Computed values

Within detailed balance with unit sticking on RPBE//rev-vdW-DF2, SiH4 adsorbed on Mo(110) (remark: the same calculation in rev-vdW-DF2 missed its lab check on binding energies; some starts fell apart, so it may be short-lived) is found to have a log10 of the desorption rate constant in s⁻¹ (200 °C) of -3.6, a log10 of the desorption rate constant in s⁻¹ (300 °C) of -0.2 and a log10 of the desorption rate constant in s⁻¹ (400 °C) of 2.1.